First-principles data

Task: estimate the DFT-r2SCAN result for O segregant at the coincidence interface between Ir(111) and β-Si3N4(0001) (area per solute 1.60 nm², supercell with 25:3 surface cells, rotation angle 30°, in-plane strains in Si3N4 of 3.2% and 3.2%) (remark: not checked against measurements; an idealized interface, with no sites tried inside the Si3N4; includes a transfer of charge that parted faces wouldn't have).
Answer: ΔE_seg^s, bulk Ir substitutional site → Si3N4 fracture surface (negative if segregation is favored) -2.77 eV